Calculated properties

Within r²SCAN+rVV10, one NH3 molecule in amorphous hydrogenated silicon carbonitride (a-SiCN:H) containing 21 at.% hydrogen (Si$_{46}$N$_{32}$C$_{26}$H$_{28}$ model) (at one cell's bottleneck, in a ring of 11 Si, 5 C and 6 N atoms, centred 1.79 Å from the nearest atom of the undisturbed glass, closest contact H to N 1.85 Å) (remark: not checked against measurements; the glass is a bond-switching model; for the intact gas, which may also react with the glass) is found to have a bottleneck energy of the easiest permeation path through the glass, relative to the permeant in vacuum of 0.40 eV and a change in the permeation barrier due to zero-point motion of 0.09 eV.
One HCl molecule in porous organosilica glass (SiCOH) with Me/Si = 2/3 (simulation cell: Si$_{27}$C$_{18}$O$_{45}$H$_{54}$) was studied in r²SCAN+rVV10 (remark: not checked against measurements; the glass is a bond-switching model; in some cells a lower path may be missing, or the top is approximate, as no saddle converged, or the gas only turns or shifts at the saddle), where its overall permeation barrier along the optimal minimum-energy path (MEP) through the glass, referenced to the isolated gas species (5-cell median) equals -0.22 eV, its permeation barrier height ΔE‡ + ΔZPE (highest point of the easiest path through the glass minus the free gas, median of 5 cells) equals -0.20 eV, its median migration energy E$_{m}$ of 5 model cells (deepest site to the peak of the lowest-barrier path across the glass) equals 0.20 eV and its ZPVE-corrected diffusion energy barrier (top of the easiest percolation path through the glass, lowest-energy site taken as zero, median over 5 cells) equals 0.17 eV.
Within PBE0-D3(BJ) on r²SCAN+rVV10 geometries, one Ne atom in HfSiO$_{4}$ in the amorphous state (remark: not checked against measurements; a learned potential made the glass; in some cells the top is approximate, as no saddle converged) is found to have an overall permeation barrier along the optimal minimum-energy path (MEP) through the glass, referenced to the isolated gas species (5-cell median) of 0.96 eV and a median migration energy E$_{m}$ of 5 model cells (deepest site to the peak of the lowest-barrier path across the glass) of 1.00 eV.
One Ar atom in Al$_{3}$O$_{3}$N in the amorphous state (at one cell's bottleneck, in a ring of 5 Al, 1 N and 4 O atoms, centred 1.76 Å from the nearest atom of the undisturbed glass, closest contact Ar to O 2.42 Å) was studied in r²SCAN+rVV10 (remark: not checked against measurements; a learned potential made the glass; bonds of the glass change), where its bottleneck energy of the easiest permeation path through the glass, relative to the permeant in vacuum equals 4.99 eV, its migration energy E$_{m}$ (deepest site to the peak of the lowest-barrier path across the glass) equals 3.45 eV and its change in the permeation barrier due to zero-point motion equals 0.04 eV.
One Kr atom in amorphous SiOCN with 11% H (modelled as Si40O40N18C10H14) was studied in r²SCAN on r²SCAN+rVV10 geometries (remark: not checked against measurements; the glass is a bond-switching model), where its overall permeation barrier along the optimal minimum-energy path (MEP) through the glass, referenced to the isolated gas species (5-cell median) equals 1.80 eV and its median migration energy E$_{m}$ of 5 model cells (deepest site to the peak of the lowest-barrier path across the glass) equals 1.87 eV.
Within r²SCAN+rVV10, one triplet O2 molecule in bond-switching model of amorphous SiO$_{2}$ at normal density (at one cell's bottleneck, in a ring of 7 Si and 7 O atoms, centred 2.36 Å from the nearest atom of the undisturbed glass, closest contact O to O 2.48 Å) (remark: this method missed its lab check on average over such films; the glass is a bond-switching model; the search can miss sites where the gas takes an electron or reacts) is found to have a bottleneck energy of the easiest permeation path through the glass, relative to the permeant in vacuum of 0.68 eV, a migration energy E$_{m}$ (deepest site to the peak of the lowest-barrier path across the glass) of 0.98 eV and a change in the permeation barrier due to zero-point motion of 0.05 eV.
Within PBE0-D3(BJ) on r²SCAN+rVV10 geometries, one Ar atom in a-C:H with a hydrogen content of 36 at.% (simulation cell C$_{96}$H$_{54}$) (at one cell's bottleneck, in a ring of 27 C atoms, centred 1.47 Å from the nearest atom of the undisturbed glass, closest contact Ar to H 2.23 Å) (remark: not checked against measurements; the glass is a bond-switching model) is found to have a bottleneck energy of the easiest permeation path through the glass, relative to the permeant in vacuum of 2.07 eV and a migration energy E$_{m}$ (deepest site to the peak of the lowest-barrier path across the glass) of 1.75 eV.
One Ne atom in amorphous SiO$_{2}$ (OH/Si = 1/6, modeled as Si$_{36}$O$_{75}$H$_{6}$) (at one cell's bottleneck, in a ring of 12 Si and 12 O atoms, centred 2.45 Å from the nearest atom of the undisturbed glass, closest contact Ne to O 2.58 Å) was studied in r²SCAN+rVV10 (remark: not checked against measurements; the glass is a bond-switching model), where its bottleneck energy of the easiest permeation path through the glass, relative to the permeant in vacuum equals 0.02 eV, its migration energy E$_{m}$ (deepest site to the peak of the lowest-barrier path across the glass) equals 0.17 eV and its change in the permeation barrier due to zero-point motion equals 0.02 eV.
One CO molecule in borophosphosilicate glass (Si$_{28}$B$_{6}$P$_{4}$O$_{75}$, B:P:Si = 3:2:14) (at one cell's bottleneck, centred 1.85 Å from the nearest atom of the undisturbed glass, closest contact C to O 2.43 Å) was studied in r²SCAN+rVV10 (remark: not checked against measurements; the glass is a bond-switching model; what the saddle joins is unconfirmed; the top is approximate, as no saddle converged), where its bottleneck energy of the easiest permeation path through the glass, relative to the permeant in vacuum equals 1.26 eV, its migration energy E$_{m}$ (deepest site to the peak of the lowest-barrier path across the glass) equals 1.58 eV and its change in the permeation barrier due to zero-point motion equals 0.07 eV.
Within r²SCAN+rVV10, one Ar atom in hydrogenated amorphous silicon nitride (SiN:H) with 20% H (modelled as Si44N62H26) (at one cell's bottleneck, in a ring of 7 Si and 7 N atoms, centred 1.72 Å from the nearest atom of the undisturbed glass, closest contact Ar to H 2.33 Å) (remark: not checked against measurements; the glass is a bond-switching model; bonds of the glass change) is found to have a bottleneck energy of the easiest permeation path through the glass, relative to the permeant in vacuum of 3.18 eV, a migration energy E$_{m}$ (deepest site to the peak of the lowest-barrier path across the glass) of 2.76 eV and a change in the permeation barrier due to zero-point motion of 0.03 eV.
One He atom in Zr$_{2}$Al$_{2}$O$_{7}$ in the amorphous state (at one cell's bottleneck, in a ring of 2 Al, 2 Zr and 4 O atoms, centred 1.34 Å from the nearest atom of the undisturbed glass, closest contact He to Al 1.83 Å) was studied in rev-vdW-DF2 on r²SCAN+rVV10 geometries (remark: not checked against measurements; a learned potential made the glass; bonds of the glass change), where its bottleneck energy of the easiest permeation path through the glass, relative to the permeant in vacuum equals 1.99 eV and its migration energy E$_{m}$ (deepest site to the peak of the lowest-barrier path across the glass) equals 1.74 eV.
Within r²SCAN+rVV10, one CO molecule in non-crystalline SiBCN with 8 atom % H (represented by Si$_{28}$B$_{24}$N$_{54}$C$_{8}$H$_{10}$) (at one cell's bottleneck, in a ring of 7 Si, 2 B and 9 N atoms, centred 1.65 Å from the nearest atom of the undisturbed glass, closest contact C to H 1.93 Å) (remark: not checked against measurements; the glass is a bond-switching model; for the intact gas, which may also react with the glass) is found to have a bottleneck energy of the easiest permeation path through the glass, relative to the permeant in vacuum of 0.54 eV, a migration energy E$_{m}$ (deepest site to the peak of the lowest-barrier path across the glass) of 0.99 eV and a change in the permeation barrier due to zero-point motion of 0.05 eV.
Within r²SCAN+rVV10, one triplet O2 molecule in fluorosilicate glass (SiOF) with 7% F (modelled as Si36F8O68) (remark: not checked against measurements; the glass is a bond-switching model; the search can miss sites where the gas takes an electron or reacts; in some cells the top is approximate, as no saddle converged) is found to have an overall permeation barrier along the optimal minimum-energy path (MEP) through the glass, referenced to the isolated gas species (5-cell median) of 0.28 eV, a permeation barrier height ΔE‡ + ΔZPE (highest point of the easiest path through the glass minus the free gas, median of 5 cells) of 0.32 eV, a median migration energy E$_{m}$ of 5 model cells (deepest site to the peak of the lowest-barrier path across the glass) of 0.59 eV and a ZPVE-corrected diffusion energy barrier (top of the easiest percolation path through the glass, lowest-energy site taken as zero, median over 5 cells) of 0.61 eV.
One H2O molecule in Ta$_{2}$O$_{5}$ in the amorphous state was studied in r²SCAN+rVV10 (remark: not checked against measurements; a learned potential made the glass; for the intact gas, which may also react with the glass; in some cells a lower path may be missing, or the top is approximate, as no saddle converged, or the gas reacts beyond the saddle, or one of the path's saddles is unconfirmed, so the barrier may be too low), where its overall permeation barrier along the optimal minimum-energy path (MEP) through the glass, referenced to the isolated gas species (5-cell median) equals 0.95 eV, its permeation barrier height ΔE‡ + ΔZPE (highest point of the easiest path through the glass minus the free gas, median of 5 cells) equals 1.05 eV, its median migration energy E$_{m}$ of 5 model cells (deepest site to the peak of the lowest-barrier path across the glass) equals 2.06 eV and its ZPVE-corrected diffusion energy barrier (top of the easiest percolation path through the glass, lowest-energy site taken as zero, median over 5 cells) equals 2.03 eV.
Within rev-vdW-DF2 on r²SCAN+rVV10 geometries, one N2 molecule in organosilica glass (SiCOH) with equimolar CH3 and Si (model composition Si$_{22}$C$_{22}$O$_{33}$H$_{66}$) (remark: not checked against measurements; the glass is a bond-switching model; in some cells what the saddle joins is unconfirmed, or a lower path may be missing, or the top is approximate, as no saddle converged, or the gas only turns or shifts at the saddle, or one of the path's saddles is unconfirmed, so the barrier may be too low) is found to have an overall permeation barrier along the optimal minimum-energy path (MEP) through the glass, referenced to the isolated gas species (5-cell median) of 0.27 eV and a median migration energy E$_{m}$ of 5 model cells (deepest site to the peak of the lowest-barrier path across the glass) of 0.45 eV.
Within r²SCAN on r²SCAN+rVV10 geometries, one H2 molecule in amorphous ZrO2 (remark: not checked against measurements; a learned potential made the glass; for the intact gas, which may also react with the glass; in some cells the gas reacts beyond the saddle, or a lower path may be missing) is found to have an overall permeation barrier along the optimal minimum-energy path (MEP) through the glass, referenced to the isolated gas species (5-cell median) of 2.15 eV and a median migration energy E$_{m}$ of 5 model cells (deepest site to the peak of the lowest-barrier path across the glass) of 1.71 eV.
One H2 molecule in B-doped silica glass with B/Si = 4/15 (simulated as Si$_{30}$B$_{8}$O$_{72}$) (at one cell's bottleneck, in a ring of 8 Si and 8 O atoms, centred 2.09 Å from the nearest atom of the undisturbed glass, closest contact H to O 2.41 Å) was studied in PBE0-D3(BJ) on r²SCAN+rVV10 geometries (remark: not checked against measurements; the glass is a bond-switching model), where its bottleneck energy of the easiest permeation path through the glass, relative to the permeant in vacuum equals 0.24 eV and its migration energy E$_{m}$ (deepest site to the peak of the lowest-barrier path across the glass) equals 0.38 eV.
Within rev-vdW-DF2 on r²SCAN+rVV10 geometries, one HCl molecule in amorphous Si$_{42}$C$_{10}$O$_{64}$ cell representing H-free SiOC with 9 at.% C (at one cell's bottleneck, in a ring of 10 Si, 1 C and 9 O atoms, centred 2.32 Å from the nearest atom of the undisturbed glass, closest contact H to O 1.65 Å) (remark: not checked against measurements; the glass is a bond-switching model; for the intact gas, which may also react with the glass; the top is approximate, as no saddle converged) is found to have a bottleneck energy of the easiest permeation path through the glass, relative to the permeant in vacuum of 0.69 eV and a migration energy E$_{m}$ (deepest site to the peak of the lowest-barrier path across the glass) of 1.17 eV.
One HF molecule in hydrogenated amorphous silicon, with 10% H (modelled as H12Si108) was studied in rev-vdW-DF2 on r²SCAN+rVV10 geometries (remark: not checked against measurements; a learned potential made the glass; for the intact gas, which may also react with the glass; in some cells a lower path may be missing, or another electronic state may be lower, or one of the path's saddles is unconfirmed, so the barrier may be too low), where its overall permeation barrier along the optimal minimum-energy path (MEP) through the glass, referenced to the isolated gas species (5-cell median) equals 2.15 eV and its median migration energy E$_{m}$ of 5 model cells (deepest site to the peak of the lowest-barrier path across the glass) equals 2.53 eV.
Within PBE0-D3(BJ) on r²SCAN+rVV10 geometries, one CO molecule in OSG network (SiCOH) of composition Si$_{32}$C$_{16}$O$_{48}$H$_{32}$ whose bridging units are 25% CH$_{2}$ (at one cell's bottleneck, in a ring of 7 Si, 1 C and 6 O atoms, centred 2.02 Å from the nearest atom of the undisturbed glass, closest contact O to H 2.13 Å) (remark: not checked against measurements; the glass is a bond-switching model) is found to have a bottleneck energy of the easiest permeation path through the glass, relative to the permeant in vacuum of 1.03 eV and a migration energy E$_{m}$ (deepest site to the peak of the lowest-barrier path across the glass) of 1.35 eV.
Within rev-vdW-DF2 on r²SCAN+rVV10 geometries, one NO molecule in amorphous SiC:H dielectric whose H atomic fraction is 42% (represented by Si$_{40}$C$_{44}$H$_{60}$) (at one cell's bottleneck, in a ring of 9 Si and 9 C atoms, centred 1.74 Å from the nearest atom of the undisturbed glass, closest contact O to H 1.89 Å) (remark: not checked against measurements; the glass is a bond-switching model; the search can miss sites where the gas takes an electron or reacts; for the intact gas, which may also react with the glass; the gas is partly an ion, which semilocal DFT favours; the barrier is only a lower bound for its path; a lower path may be missing) is found to have a bottleneck energy of the easiest permeation path through the glass, relative to the permeant in vacuum of 1.24 eV and a migration energy E$_{m}$ (deepest site to the peak of the lowest-barrier path across the glass) of 1.47 eV.
One Ar atom in HfO$_{2}$ in the amorphous state (at one cell's bottleneck, in a ring of 5 Hf and 5 O atoms, centred 1.59 Å from the nearest atom of the undisturbed glass, closest contact Ar to O 2.48 Å) was studied in r²SCAN+rVV10 (remark: not checked against measurements; a learned potential made the glass; bonds of the glass change; a lower path may be missing), where its bottleneck energy of the easiest permeation path through the glass, relative to the permeant in vacuum equals 5.35 eV, its migration energy E$_{m}$ (deepest site to the peak of the lowest-barrier path across the glass) equals 3.22 eV and its change in the permeation barrier due to zero-point motion equals 0.03 eV.
Within PBE0-D3(BJ) on r²SCAN+rVV10 geometries, one CH4 molecule in Si$_{4}$O$_{5}$N$_{2}$ in the amorphous state (remark: not checked against measurements; a learned potential made the glass) is found to have an overall permeation barrier along the optimal minimum-energy path (MEP) through the glass, referenced to the isolated gas species (5-cell median) of 2.73 eV and a median migration energy E$_{m}$ of 5 model cells (deepest site to the peak of the lowest-barrier path across the glass) of 2.65 eV.
Within r²SCAN+rVV10, one CO molecule in amorphous hydrogenated silicon carbonitride (a-SiCN:H) containing 39 at.% hydrogen (Si$_{36}$N$_{22}$C$_{28}$H$_{54}$ model) (at one cell's bottleneck, centred 1.87 Å from the nearest atom of the undisturbed glass, closest contact C to H 2.17 Å) (remark: not checked against measurements; the glass is a bond-switching model; for the intact gas, which may also react with the glass; the gas only turns or shifts at the saddle) is found to have a bottleneck energy of the easiest permeation path through the glass, relative to the permeant in vacuum of 0.37 eV, a migration energy E$_{m}$ (deepest site to the peak of the lowest-barrier path across the glass) of 0.56 eV and a change in the permeation barrier due to zero-point motion of 0.04 eV.